compound; case; method; remark; result
reaction Ru(CH2CHCHCH2)(PhEt)* → Ru(PhEt)* + CH2CHCHCH2* on Ru(0001) precovered with 10.1 H per nm²; 1.59 nm² cell, PhEt: ethylbenzene; rev-vdW-DF2; "this method missed its lab check on clean surfaces' barriers; the barrier may be far too high, as the path may not begin at the reactant's lowest pose; the search may have missed a lower arrangement of the layer; the saddle is mainly another motion than the bond's breaking"; "forward activation barrier from the adsorbed reactant 1.73 eV; transition-state energy referenced to the vapor-phase reactant -1.11 eV; TS energy shift, covered minus clean surface, gas-referenced 1.77 eV"
reaction MoH2Cp2* → MoH2(Cp)* + (Cp)* on Mo(110) precovered with 11.4 H per nm²; slab cell with a surface area of 1.75 nm²; r2SCAN+rVV10//rev-vdW-DF2; "the same calculation in rev-vdW-DF2 missed its lab check on clean surfaces' barriers; an adsorbed state may be short-lived"; forward activation barrier from the adsorbed reactant 0.02 eV